| Formula | System | Functional | Remark | Result |
|---|---|---|---|---|
| reaction Ru(acac)2(CO)2* → Ru(acac)(CO)2* + acac* on Al-terminated RuAl(100) precovered with 14.9 Al per nm² | 1.61 nm² cell, acac: acetylacetonate | harmonic transition-state theory on rev-vdW-DF2 | this method missed its lab check on clean surfaces' barriers; the program warned about an electronic state; an adsorbed state may be short-lived; the layer is metastable; DFT didn't follow the whole path; may be too fast, as any rise to the separated fragments isn't counted | log10 of the forward rate constant in s⁻¹ (200 °C) 8.9; log10 of the forward rate constant in s⁻¹ (300 °C) 9.6; log10 of the forward rate constant in s⁻¹ (400 °C) 10.2 |
| reaction cyclo[CCHCHCHCHCH]* → cyclo[CCCHCHCHCH]* + H* on Si-terminated Mo₅Si₃(110) | - | harmonic transition-state theory on r²SCAN+rVV10//rev-vdW-DF2 | the same calculation in rev-vdW-DF2 missed its lab check on barriers | log10 of the forward rate constant in s⁻¹ (200 °C) 5.3; log10 of the forward rate constant in s⁻¹ (300 °C) 6.6; log10 of the forward rate constant in s⁻¹ (400 °C) 7.4; log10 of the backward rate constant in s⁻¹ (300 °C, per site at unit coverages) 0.3 |
| formation of Mo(CH₃NCH₂)(N(CH₃)₂)3* and H* from Mo(N(CH₃)₂)4* on the (321) surface of Mo with Si preadsorbed at an areal density of 5.4 nm⁻² | supercell area of 1.67 nm² | harmonic transition-state theory on r²SCAN+rVV10//rev-vdW-DF2 | the same calculation in rev-vdW-DF2 missed its lab check on clean surfaces' barriers; may be too fast, as any rise to the separated fragments isn't counted | log10 of the forward rate constant in s⁻¹ (200 °C) 7.6; log10 of the forward rate constant in s⁻¹ (300 °C) 8.6; log10 of the forward rate constant in s⁻¹ (400 °C) 9.3; log10 of the reaction probability per collision from the gas (300 °C) 0.0 |
| elementary step RhO(CH₂CHCHCH₂)* + * → Rh(CH₂CHCHCH₂)* + O* on Rh(100) | - | harmonic transition-state theory on r²SCAN+rVV10//rev-vdW-DF2 | the same calculation in rev-vdW-DF2 missed its lab check on barriers | log10 of the forward rate constant in s⁻¹ (200 °C) 10.8; log10 of the forward rate constant in s⁻¹ (300 °C) 11.2; log10 of the forward rate constant in s⁻¹ (400 °C) 11.5; log10 of the backward rate constant in s⁻¹ (300 °C, per site at unit coverages) 10.5 |
| the reaction Zr(MeCp)2* → Zr(cyclo[C(CH2)CHCHCHCH])(MeCp)* + H* on Al-terminated D023-ZrAl3(110) | - | harmonic transition-state theory on rev-vdW-DF2 | this method missed its lab check on barriers | log10 of the forward rate constant in s⁻¹ (200 °C) 0.7; log10 of the forward rate constant in s⁻¹ (300 °C) 2.8; log10 of the forward rate constant in s⁻¹ (400 °C) 4.3; log10 of the backward rate constant in s⁻¹ (300 °C, per site at unit coverages) 6.5 |
| the reaction Ir(MeCp)(chd)* → Ir(MeCp)* + chd* on Ir(211) precovered with 7.7 NH per nm² | 1.82 nm² cell, chd: 1,3-cyclohexadiene | harmonic transition-state theory on optB88-vdW//rev-vdW-DF2 | the same calculation in rev-vdW-DF2 missed its lab check on clean surfaces' barriers; an adsorbate's ring lies on the surface, and has nearly left its metal; the barrier may be far too high, as the path may not begin at the reactant's lowest pose; a lower path may have been missed; DFT didn't follow the whole path; may be too fast, as any rise to the separated fragments isn't counted | log10 of the forward rate constant in s⁻¹ (200 °C) -5.0; log10 of the forward rate constant in s⁻¹ (300 °C) -1.6; log10 of the forward rate constant in s⁻¹ (400 °C) 0.8 |
| reaction CH* → C* + H* on Al-terminated NiAl(100) | - | harmonic transition-state theory on optB88-vdW//rev-vdW-DF2 | the same calculation in rev-vdW-DF2 missed its lab check on barriers | log10 of the forward rate constant in s⁻¹ (200 °C) -1.5; log10 of the forward rate constant in s⁻¹ (300 °C) 1.1; log10 of the forward rate constant in s⁻¹ (400 °C) 2.9; log10 of the backward rate constant in s⁻¹ (300 °C, per site at unit coverages) -1.1 |
| reaction Al(C2H5)3* → Al(C2H5)2* + C2H5* on Al-terminated γ-TiAl(110) precovered with 6.6 I per nm² | supercell area of 1.37 nm² | harmonic transition-state theory on rev-vdW-DF2 | this method missed its lab check on clean surfaces' barriers; the surface itself rearranges; may include a further rebuilding of the surface; only an estimate, as no saddle converged; may be too fast, as any rise to the separated fragments isn't counted | log10 of the forward rate constant in s⁻¹ (200 °C) -4.5; log10 of the forward rate constant in s⁻¹ (300 °C) -1.9; log10 of the forward rate constant in s⁻¹ (400 °C) -0.1; log10 of the reaction probability per collision from the gas (300 °C, if the layer doesn't block it) -13.7 |